Simulation summary

Formula & Space group & Method & Result \\
\hline
HgSiS & Pmn21 & r2SCAN & ΔH$_f$ -0.04 eV atom⁻¹ \\
potassium hexafluorotantalate (KTaF$_6$) & R-3m & PBEsol & θ$_D$ from the mean sound velocity 135.2 K \\